First-principles data

Calculations on Nb2Ni9Au (space group P4/mmm) with DFT (r2SCAN) yield a resistivity × MFP, worst axis of 61.1 ×10⁻¹⁶ Ω m².
With r2SCAN+U, we obtain for BaBe2MnF8 (space group C2/m) a hole effective density of states (Nv) at room temperature of 1.9e+21 cm^-3, an energy offset ΔE to the next same-spin valence band of 0.32 eV and a depth of the opposite-spin valence-band top below the VBM of 2.68 eV.